First-principles data

compound, system, method, remark, result
MgZnO2 in space group Pmc2₁ doped to 1.3×10²¹ cm⁻³ with Si on the Mg sublattice (6.25% of sites), "chemically ordered alloy, periodic neutral impurities, r2SCAN lattice of the undoped host, spin-orbit coupling neglected", HSE06 on r2SCAN geometries, not checked against measurements, "energy shift of the top of the valence band on doping, with the cores of the host atoms lined up -0.071 eV; fraction of spectral weight preserved at the valence band edge 87 %; Si character of the VBM 0.1 %; shift of the conduction band minimum on doping, referenced to the host atomic cores -0.428 eV; Bloch spectral weight of the CB edge 96 %; percentage contribution of silicon to the conduction band minimum (CBM) 1.4 %"
wurtzite CdSe (P63mc) with In on 2.78% of the Cd sites (4.9×10²⁰ cm⁻³), "periodic array of neutral dopants, at the undoped r2SCAN+rVV10 lattice, no spin-orbit coupling", HSE06 on r2SCAN geometries, not checked against measurements, "energy shift of the top of the valence band on doping, with the cores of the host atoms lined up -0.031 eV; fraction of spectral weight preserved at the valence band edge 97 %; In character of the VBM 0.2 %; shift of the conduction band minimum on doping, referenced to the host atomic cores -0.138 eV; Bloch spectral weight of the CB edge 97 %; percentage contribution of indium to the conduction band minimum (CBM) 5.0 %"
β-Ga2O3 (C2/m) with Lu on 4.17% of the Ga sites (1.6×10²¹ cm⁻³), "periodic array of neutral dopants, site beside 6 O, at the undoped r2SCAN lattice, site symmetry m, no spin-orbit coupling", r2SCAN meta-GGA, not checked against measurements, "energy shift of the top of the valence band on doping, with the cores of the host atoms lined up -0.021 eV; fraction of spectral weight preserved at the valence band edge 97 %; Lu character of the VBM 0.2 %; shift of the conduction band minimum on doping, referenced to the host atomic cores 0.134 eV; Bloch spectral weight of the CB edge 96 %; percentage contribution of lutetium to the conduction band minimum (CBM) 1.1 %"
W-doped anatase TiO2 (I41/amd) with 6.25% of the Ti sites substituted (1.8×10²¹ cm⁻³), "neutral dopants arranged periodically, fixed undoped r2SCAN cell, without spin-orbit interaction", LAK on r2SCAN geometries, not checked against measurements, "energy shift of the top of the valence band on doping, with the cores of the host atoms lined up -0.165 eV; fraction of spectral weight preserved at the valence band edge 98 %; W character of the VBM 0.2 %; valence band edge spin splitting (minority minus majority) 0.001 eV"
Zn2SnO4 (P4122) with W at 3.12% of the Zn positions and a dopant density of 7.7×10^20 cm^-3, "periodic supercell, dopant charge state q = 0, site next to 6 O, undoped r2SCAN cell parameters, site point group 2, SOC not included", r2SCAN meta-GGA, not checked against measurements, "energy shift of the top of the valence band on doping, with the cores of the host atoms lined up -0.026 eV; fraction of spectral weight preserved at the valence band edge 89 %; W character of the VBM 0.1 %; valence band edge spin splitting (minority minus majority) 0.006 eV; shift of the conduction band minimum on doping, referenced to the host atomic cores -0.039 eV; Bloch spectral weight of the CB edge 92 %"
GaAs (F-43m) with Ca on 6.25% of the Ga sites (1.4×10²¹ cm⁻³), "periodic array of neutral dopants, at the undoped r2SCAN lattice, no spin-orbit coupling", TASK on r2SCAN geometries, not checked against measurements, "energy shift of the top of the valence band on doping, with the cores of the host atoms lined up 0.095 eV; fraction of spectral weight preserved at the valence band edge 88 %; Ca character of the VBM 4.0 %; shift of the conduction band minimum on doping, referenced to the host atomic cores 0.142 eV; Bloch spectral weight of the CB edge 83 %; percentage contribution of calcium to the conduction band minimum (CBM) 0.0 %"
InP (F-43m) with 6.25% of the P atoms replaced by As (1.2×10²¹ cm⁻³), "ordered neutral dopants, r2SCAN+rVV10 lattice parameters of the pristine host, spin-orbit coupling neglected", HSE06 on r2SCAN geometries, not checked against measurements, "energy shift of the top of the valence band on doping, with the cores of the host atoms lined up 0.034 eV; fraction of spectral weight preserved at the valence band edge 99 %; As character of the VBM 5.9 %; shift of the conduction band minimum on doping, referenced to the host atomic cores 0.001 eV; Bloch spectral weight of the CB edge 100 %; percentage contribution of arsenic to the conduction band minimum (CBM) 2.8 %"
hexagonal GaN (P63mc) with Bi substituting for 6.25% of the N atoms (2.7×10²¹ cm⁻³), "neutral dopants arranged periodically, fixed undoped r2SCAN cell, without spin-orbit interaction", r2SCAN meta-GGA, not checked against measurements; the doped cell is a semimetal, "energy shift of the top of the valence band on doping, with the cores of the host atoms lined up -0.200 eV; fraction of spectral weight preserved at the valence band edge 64 %; Bi character of the VBM 0.6 %; shift of the conduction band minimum on doping, referenced to the host atomic cores -0.115 eV; Bloch spectral weight of the CB edge 78 %; percentage contribution of bismuth to the conduction band minimum (CBM) 0.8 %"